Calculated properties

HSE06 gives Al on Si's site with added H near the interface of nitrided SiO2 on the polar faces of 4H-SiC (5.8 Å into the 4H-SiC from interface 1, the Si face, (0001), of 4H-SiC against nitrided SiO2) (remark: one site in one model; a metastable level; this method missed its lab check) an Et − Ev (-1/-2), 4H-SiC of 1.84 eV.

PBEsol ΔSCF on r2SCAN+rVV10 geometries predicts that a C atom (in a molecule with no bond to the surface; bonded to H, C and N; one of 2 alike) of intact adsorbed 1,3-dimethylimidazol-2-ylidene on hydroxylated α-Al2O3(0001), with 15.3 bridging OH per nm² (coverage 0.73 per nm²) (remark: not checked against measurements) has a core-level C 1s binding-energy shift (relative to C bonded to H, C and N in gaseous IMe) of -0.27 eV.

r2SCAN gives a substitutional antimony dopant neighboring a substitutional selenium dopant in diamond cubic silicon (in its lowest form at each charge) an Ω_rel for q = +1 with EF at the valence-band maximum of 16.4 Å^3, a relaxation volume for q = +1, EF at the CBM of 13.6 Å^3, a slope of defect formation energy vs. (001) biaxial tensile strain, charge state +1, Fermi level at VBM of -126 meV/%, a lowest slope of formation energy vs. tensile strain among defect orientations, uniaxial stress along [110], charge +1, Fermi level at the valence band maximum of -96 meV/% and a max ∂E_form/∂ε for [110] uniaxial stress, tension positive, maximum taken over orientations, charge state q = +1, εF = VBM of -22 meV/%.

r2SCAN ΔSCF on r2SCAN+rVV10 geometries gives a C atom (bonded to O and Co, and to Cu of the surface; one of 4 alike) of intact adsorbed Co2(CO)8 on clean Cu(111) surface (coverage 1.14 per nm²) (remark: its lab check passed, but had no case like this; at best metastable, as a reacted form is lower) a binding energy of the C 1s photoemission line (zero at the Fermi level, calibrated using one measured line) of 285.82 eV.

harmonic transition-state theory on RPBE//rev-vdW-DF2 predicts that *Mo(PF3)6 → *Mo(PF3)5 + *PF3 on Mo(110) (PF3 precoverage 1.7 nm⁻²) (1.75 nm² cell) (remark: a lower path, on which other bonds change too, may exist; only an estimate, as no saddle converged; may be too fast, as any rise to the separated fragments isn't counted; the reactant is unbound in this method, so this means little) has a log10 of the forward rate constant in s⁻¹ at 200 °C of -13.2, a log10 of the forward rate constant in s⁻¹ at 300 °C of -8.7 and a log10 of the forward rate constant in s⁻¹ at 400 °C of -5.5.

HISS gives the near-interface indium dangling bond (backed by two arsenic atoms and one oxygen atom) in a stack of Al2O3 on indium-terminated InAs(001) (0.7 Å into the InAs from interface 2, the lower cation-terminated (001) face of InAs against Al2O3, total charge +1, reaction: In-H → bare In + H in a nearby bond) (remark: one path at one site in one model; may include a change elsewhere in the stack; not checked against measurements) a relative energy of the transition state, referenced to the neutral passivated site and an InAs VBM hole of 0.69 eV.

harmonic transition-state theory on optB88-vdW//rev-vdW-DF2 gives decomposition of adsorbed Ru(CH2CHCHCH2)(CO)3 to adsorbed Ru(CH2CHCHCH2)(CO)2 and adsorbed CO on Ru(0001) with 10.1 preadsorbed H atoms per nm² (1.59 nm² cell) (remark: the same calculation in rev-vdW-DF2 missed its lab check on clean surfaces' barriers; the search may have missed a lower arrangement of the layer; may be too fast, as any rise to the separated fragments isn't counted) a decadic logarithm of the reactive sticking coefficient at 300 °C in the absence of blocking by the layer of 0.0.

LAK on r2SCAN geometries predicts that an O atom (bonded to 4 In; 3.54 Å from the defect) at interstitial H (charge -1; as a hydroxyl; nearest metals Ga at 2.3 Å, In at 2.4 Å, In at 2.5 Å, In at 2.7 Å and In at 2.8 Å) in amorphous In-Ga oxide (In:Ga = 2:1) (remark: such values missed their lab check; a learned potential made the glass; it may ionize in a larger cell; metals trap two of the electrons, and in HSE06 such forms are almost never as stable as charge +1) has a NQCC C_Q for ¹⁷O of 1.45 MHz.